PET-OMat-S (machine-learned potential) gives RbCdSbBr₆ in P312, #149 a second-order elastic constant C44 of 3.96 GPa, a VRH Poisson's ratio of 0.333, a polycrystalline longitudinal elastic wave velocity v_l of 2.099 km s⁻¹, a speed of sound (shear waves, polycrystal) of 1.051 km s⁻¹ and a Debye temperature derived from elastic moduli of 102.6 K.

HSE06 gives a neutral V_As center (site 4 of 4) in InAl₅As₆ in R3, #146 (24 atoms per supercell, pure elements as reference) (remark: doubtful: it includes the strain energy of another functional's geometry) a defect formation energy of 4.1 eV.

r2SCAN gives the (100) surface plane of Ca₂Cu₂Ga in Immm, #71 (slab thickness = 4.2 Å) a surface energy per unit area of 0.9 J m⁻².

HSE06 gives a neutral V_Al center in Al₂S₂Se in I4₁md, #109 (40-site supercell) a computed largest spacing between adjacent energy levels near the Fermi level of 1.641 eV, a computed energy of the lowest unoccupied state relative to the highest occupied state of 1.641 eV, a total spin magnetic moment of the cell of 1 Bohr magnetons and a largest local spin magnetic moment μ_spin of 0.335 Bohr magnetons.